Compound & Space group & Method & Result \\
\hline
BiTaBrF$_7$ & P1 & r2SCAN with spin-orbit coupling & spin splitting at the top of the valence band with the r2SCAN meta-GGA 75 meV; r²SCAN spin-splitting energy ΔE at the CBM 754 meV; valley splitting at the valence band maximum (r2SCAN) 75 meV \\
Ga$_4$SeS$_3$ & R3m & r2SCAN with spin-orbit coupling & spin splitting at the top of the valence band with the r2SCAN meta-GGA 0.000 meV; Rashba parameter at the VBM (r2SCAN) 0.01 eV Å; r²SCAN spin-splitting energy ΔE at the CBM 0.000 meV; Rashba coupling strength α$_R$ at the bottom of the conduction band in r2SCAN 0.04 eV Å; valley splitting at the valence band maximum (r2SCAN) 0.000 meV \\
Ba2HfZrO6 & Fm-3m & r2SCAN with spin-orbit coupling & spin splitting at the top of the valence band with the r2SCAN meta-GGA 0.000 meV; Rashba parameter at the VBM (r2SCAN) 0.00 eV Å; spin-orbit split-off energy Δ$_{SO}$ of the conduction band in r2SCAN 0.161 eV; r²SCAN spin-splitting energy ΔE at the CBM 0.000 meV; Rashba coupling strength α$_R$ at the bottom of the conduction band in r2SCAN 0.00 eV Å \\
KTlTe$_3$ & C2/c & r2SCAN with spin-orbit coupling & spin splitting at the top of the valence band with the r2SCAN meta-GGA 0.000 meV; Rashba parameter at the VBM (r2SCAN) 0.00 eV Å; r²SCAN spin-splitting energy ΔE at the CBM 0.000 meV; Rashba coupling strength α$_R$ at the bottom of the conduction band in r2SCAN 0.00 eV Å; valley splitting at the valence band maximum (r2SCAN) 0.000 meV \\
CsK2BiF6 & Pmmm & r2SCAN with spin-orbit coupling & spin splitting at the top of the valence band with the r2SCAN meta-GGA 0.000 meV; Rashba parameter at the VBM (r2SCAN) 0.00 eV Å; r²SCAN spin-splitting energy ΔE at the CBM 0.000 meV; Rashba coupling strength α$_R$ at the bottom of the conduction band in r2SCAN 0.00 eV Å; valley splitting at the valence band maximum (r2SCAN) 0.000 meV \\
ScOBr & Pmmn & r2SCAN with spin-orbit coupling & spin splitting at the top of the valence band with the r2SCAN meta-GGA 0.000 meV; Rashba parameter at the VBM (r2SCAN) 0.00 eV Å; r²SCAN spin-splitting energy ΔE at the CBM 0.000 meV; Rashba coupling strength α$_R$ at the bottom of the conduction band in r2SCAN 0.00 eV Å; valley splitting at the valence band maximum (r2SCAN) 0.000 meV \\
PbWO4 & P2/c & r2SCAN with spin-orbit coupling & spin splitting at the top of the valence band with the r2SCAN meta-GGA 0.000 meV; Rashba parameter at the VBM (r2SCAN) 0.00 eV Å; r²SCAN spin-splitting energy ΔE at the CBM 0.000 meV; Rashba coupling strength α$_R$ at the bottom of the conduction band in r2SCAN 0.00 eV Å; valley splitting at the valence band maximum (r2SCAN) 0.000 meV \\
HgInAlTe4 & I-4 & r2SCAN with spin-orbit coupling & spin splitting at the top of the valence band with the r2SCAN meta-GGA 0.000 meV; Rashba parameter at the VBM (r2SCAN) 0.10 eV Å; r²SCAN spin-splitting energy ΔE at the CBM 0.000 meV; Rashba coupling strength α$_R$ at the bottom of the conduction band in r2SCAN 0.19 eV Å; single-axis share of the spin texture at the conduction band minimum in r²SCAN 50 % \\
LiBiS2 & C2/m & r2SCAN with spin-orbit coupling & spin splitting at the top of the valence band with the r2SCAN meta-GGA 0.000 meV; Rashba parameter at the VBM (r2SCAN) 0.00 eV Å; r²SCAN spin-splitting energy ΔE at the CBM 0.000 meV; Rashba coupling strength α$_R$ at the bottom of the conduction band in r2SCAN 0.00 eV Å; valley splitting at the valence band maximum (r2SCAN) 0.000 meV \\
PbNb$_2$O$_6$ & C2/c & r2SCAN with spin-orbit coupling & spin splitting at the top of the valence band with the r2SCAN meta-GGA 0.000 meV; Rashba parameter at the VBM (r2SCAN) 0.00 eV Å; r²SCAN spin-splitting energy ΔE at the CBM 0.000 meV; Rashba coupling strength α$_R$ at the bottom of the conduction band in r2SCAN 0.00 eV Å; valley splitting at the valence band maximum (r2SCAN) 0.000 meV \\
AgSnSbSe$_3$ & Pmn2$_1$ & r2SCAN with spin-orbit coupling & spin splitting at the top of the valence band with the r2SCAN meta-GGA 0.000 meV; Rashba parameter at the VBM (r2SCAN) 0.05 eV Å; r²SCAN spin-splitting energy ΔE at the CBM 91 meV; Rashba coupling strength α$_R$ at the bottom of the conduction band in r2SCAN 0.38 eV Å; single-axis share of the spin texture at the conduction band minimum in r²SCAN 71 % \\
Li2LaSbS4 & C2 & r2SCAN with spin-orbit coupling & spin splitting at the top of the valence band with the r2SCAN meta-GGA 25 meV; Rashba parameter at the VBM (r2SCAN) 0.61 eV Å; proportion of spin along one axis at the top of the valence band (r2SCAN meta-GGA) 86 %; overall single-axis fraction of the VBM spin texture (r2SCAN) 86 %; r²SCAN spin-splitting energy ΔE at the CBM 93 meV \\